formula  system  method  remark  mean QTAIM (Bader) charge of N [e]  mean QTAIM (Bader) charge of Si [e]  mean QTAIM (Bader) charge of Ta [e]
amorphous Ta50Si20N30  without spin  r2SCAN meta-GGA  a learned potential made the glass  -1.72  -0.85  1.37